Crystal & Symmetry & Case & Theory & Remark & Result \\
\hline
RuB(010) slab & Immm, No. 71 & 12.3 Å film & HSE & - & mean density of states in a window of roughly ±0.2 eV centred on E$_F$ 0.316 states/eV per atom \\
Al2PAs & R3m & neutral As-on-P antisite (site 4 of 4), 48-atom cell, from the pure elements & SevenNet-0 (machine-learned potential) & - & energy of formation 0.26 eV \\
Al7P3As4 & P1 & neutral Al vacancy (site 6 of 7), 28-atom cell & HSE & doubtful & calculated maximum bandgap in the neighbourhood of the Fermi energy 1.186 eV \\
Ba$_2$AgZn$_3$ & Fmmm, No. 69 & Au$_\text{Ag}$ defect, 1 in 4 & HSE & - & mean density of states in a window of roughly ±0.4 eV centred on E$_F$ 0.610 states/eV per atom \\
ScZr$_3$Ru$_4$ & R$\bar{3}$m, No. 166 & - & GGA-PBEsol & - & compression modulus 190 GPa \\
MgPd8 & I4/mmm & (110) surface, 11.7 Å film & GGA-PBEsol & - & mean density of states in a window of roughly ±0.2 eV centred on E$_F$ 1.286 states/eV per atom \\
ordered Hf$_{0.5}$Ti$_{0.5}$O$_2$ & P2/c, No. 13 & - & GGA-PBEsol & doubtful: the cells may differ in a second way, such as a distortion that only some of them made, so their differences needn't come from the stated change & average volume per atom 10.8 Å³ per atom \\
TaW$_4$MoN$_6$ & P$\bar{6}$m2, No. 187 & neutral V$_\text{N}$ defect (next to 3 Mo and 3 W), 48-atom cell, from the pure elements & PET-OMAD-S (machine-learned potential) & - & energy of formation 0.80 eV \\
MnFe$_3$Co(110) slab & Imm2, No. 44 & 6.0 Å film & r²SCAN & - & mean density of states in a window of roughly ±0.2 eV centred on E$_F$ 0.934 states/eV per atom; spin polarization near E$_F$ -67.77 %; max. atomic spin moment m$_s$ 3.442 μ_B \\
CuBiSeTe & R$\bar{3}$m, No. 166 & nanosheet, 1 layer & rev-vdW-DF2 & - & heat of formation -0.13 eV per atom \\
LiO2Cl & P42/ncm & - & r²SCAN & - & calculated bandgap energy 3.12 eV \\
TaPt$_5$(010) slab & C2/m, No. 12 & 7.8 Å film & SevenNet-0 (machine-learned potential) & - & surface energy per unit area 1.82 J m-2 \\